Calculated properties

Task: estimate the r2SCAN result for Al6Ge [P-4m2].
Answer: formation energy 0.02 eV per atom

Task: estimate the r2SCAN result for orthorhombic MgSe [Fddd] (no spin).
Answer: formation energy -1.33 eV per atom
When MgSe (phase not stated) is measured, the formation enthalpy is -272.9 kJ/mol, or -1.414 eV/atom.

Q: What does r²SCAN+U give for InAl2TiO6 [P-1]?
A: The formation energy is -2.98 eV per atom.

Q: What does r²SCAN+rVV10 give for triclinic Sb$_{2}$SiS$_{5}$ [P1]?
A: The formation energy is -0.46 eV per atom.